Simulation summary

According to LDA on r2SCAN+rVV10 geometries, N-doped tetragonal PbTiO₃ (N on the O site at a head-to-tail 90° (101) domain wall) (charge -1, defect at (0.5, 0, 0.5) of the non-polar parent's cell, one defect per 89 Å² of wall) (remark: not checked against measurements; the periodic cell distorts the wall's potential step; uncorrected for its images' field, which can attract the wall) has a binding energy to the wall (positive if they attract) of 0.054 eV and a size of its energy difference between the two domains of 0.002 eV.
At the r2SCAN+rVV10 level, an O vacancy at the 180° domain wall on (010) in polar orthorhombic (Pca2₁) HfO₂ (with the tetragonal pattern kept and the polar layers in register, at -1% biaxial strain across the polar axis, charge 0, defect at (0.25, 0.75, 0.25) of the non-polar parent's cell, 3-fold O site, one defect per 53 Å² of wall) (remark: not checked against measurements) shows a binding energy to the wall (positive if they attract) of 0.070 eV and a size of its energy difference between the two domains of 0.000 eV.
According to r2SCAN+rVV10, Na replacing Zn at the 180° (213̄0) DW in wurtzite-phase ZnO (an IDB* with a kink every 2½ cells, whose step moves those kinks, charge -1, one defect per 89 Å² of wall) (remark: not checked against measurements; uncorrected for its images' field, which can attract the wall) has a binding energy to the wall (positive if they attract) of 0.094 eV and a size of its energy difference between the two domains of 0.000 eV.
At the r2SCAN+rVV10 level, substitutional La on the Hf site with a paired O vacancy at the 180° domain boundary on the (010) plane in polar Pca2₁ Hf₀.₅Zr₀.₅O₂ (with the tetragonal pattern reversed and the polar layers in register, which is locally Pbca, cations ordered in planes that alternate along c, charge +1, defect at (0, 0, 0) and (0.25, -0.25, 0.25) of the non-polar parent's cell, 3-fold O site, one defect per 53 Å² of wall) (remark: not checked against measurements; the defect's form is only metastable; a lower form, in which an atom hops or much of the host moves, isn't counted; uncorrected for its images' field, which can attract the wall) shows a binding energy to the wall (positive if they attract) of 0.070 eV.